{"formula": "Al4P3As", "sg": "Pmm2", "xc": "GFN1-xTB (tight binding)", "energy relative to the ordered Amm2 structure [meV per atom]": -2.116}